Computed values

## K2AlGaSe4 in I-4
r2SCAN results
total (electronic + ionic) dielectric constant: 9.4

## ScTiPd4Al2 in P4/mmm
HSE06 results
calculated band gap: 0.00 eV

## Br5K2MoO in I4mm
PBEsol results
formation enthalpy: -1.41 eV atom⁻¹

## AsSc2Se in C2/m
HSE03 results
calculated band gap: 0.00 eV